First-principles data

ZrIr2Cu [P4/mmm] by MS-PBEl (remark: doubtful: it includes the strain energy of another functional's geometry) → energy of formation -0.5 eV/atom
orthorhombic Sn3SSeTe [Imm2] by SG4 → energy of formation -0.4 eV/atom
Ti2Si [I4/mcm] by rMS-RPBEl (remark: doubtful: it includes the strain energy of another functional's geometry) → energy of formation -0.7 eV/atom
orthorhombic CrV2C [Cmcm] by r²SCAN → energy of formation -0.2 eV/atom